Calculated properties

| crystal | symmetry | system | method | remark | result |
|---|---|---|---|---|---|
| B2 RhMg | - | - | vdW-DF-C09 | - | density of states within about 0.2 eV of the Fermi level 0.605 states/eV per atom; mean Fermi velocity 6.141 10⁵ m/s |
| MnZnO2 | Pmc21 | -3% biaxial strain in the (001) plane, other dimensions held | optB88-vdW | doubtful | density of states within about 0.2 eV of the Fermi level 0.057 states/eV per atom; spin polarisation near the Fermi level 74.12 % |